DFT results

formula  system  method  remark  IR band intensity per simulation cell (sum over both field directions parallel to the surface) [km/mol]
α-cristobalite SiO2(101) with 4.9 single silanols per nm²  band of the Si-O stretch of OH bonded to Si (mixed with the motion of the slab's own bonds; one mode per cell) at the reacting site before the step O-HfCl3* + H2Se → O-HfCl2(SeH)* + HCl (earlier: HfCl4 binds at O-H and loses Cl as HCl), 1.6 nm² cell  PBEsol  not checked against measurements; rough, from few k-points  37